Task: estimate the r2SCAN molecular dynamics result for the recoil ejection of SiF from the surface of F/Si(100) at a coverage of 5.1 nm⁻² (substrate initially bare with p(2×2) buckled dimers) (SiF group with 3 Si–Si bonds to the solid and its Si at 1.51 Å below the outermost atom, launched as a whole with 8.243 eV along the outward normal, 1.18 nm² surface cell, T = 0 K, single trajectory).
Answer: upward displacement of the SiF after 109.4 fs 3.56 angstrom and upward displacement of the SiF after 135.55 fs 4.00 angstrom